Calculations on bilayer YGaI with r2SCAN+rVV10 (remark: this method failed a lab check: normal stiffness) yield a normal stiffness of 35.4 GPa/nm.

Calculations on the Ru/GaSb(110) interface with r2SCAN with HSE06 band edges (remark: this method failed a lab check: a barrier's change between two contacts on one III–V crystal; this method failed a lab check: a barrier's change between two nitrides or other such compounds on Si or Ge) yield an electron barrier of 0.27 eV and a hole barrier of 0.26 eV.

Calculations on Pm-3m SrTiO3(100) on F-43m GaAs(100), fit 2 with r2SCAN+rVV10 (remark: this method missed its lab check) yield a valence offset (film less substrate) of -2.08 eV and a conduction offset (film less substrate) of -0.75 eV. As measured, the interface of GaAs with SrTiO3 has a valence band offset of 2.5 eV (GaAs's edge is the higher, film, oxide grown by MBE, XPS) and a conduction band offset of 0.6 eV (in size, MBE film, XPS).

Calculations on interfacial indium impurity on germanium lattice sites, TiGe2(010) on Ge(001) (1.24 x 10^14 cm^-2) with DFT (r2SCAN) (remark: the Fermi level reaches a band edge; an idealized interface; this method failed its lab check) yield a shift of the electron barrier (doped less clean) of 0.06 eV.

With r2SCAN+rVV10 with HSE06 band edges, we obtain for ScPdSb(110) [F-43m] covered by SiGe(110) [F-43m] a valence offset (film less substrate) of -0.18 eV and a conduction offset (film less substrate) of 0.43 eV.

Calculations on Pd substituting for Co at the sevenfold-coordinated CoSi2(001)/Si(001) interface (1.69 x 10^14 cm^-2) with DFT (r2SCAN) (remark: the contact is strongly strained; an idealized interface; this method failed its lab check) yield an energy relative to the main interface site (as an interstitial, in the interior of Si) of 2.26 eV, an energy relative to the main interface site (in place of Co, in the first atomic layer of CoSi2) of 0.00 eV, an energy relative to the main interface site (in place of Co, in the third atomic layer of CoSi2) of 0.47 eV and an energy relative to the main interface site (in place of Co, in the interior of CoSi2) of 0.65 eV.

With DFT (r2SCAN), we obtain for the PdCoO2/InGaP2(110) interface an interface energy of -1.77 J/m².

Calculations on a 4H-SiC channel with a Zr0.8Ge0.2O2 dielectric with r2SCAN with hybrid band edges (remark: a learned potential made the glass; this method failed a lab check: barrier for electrons) yield an electron barrier of 0.693 eV.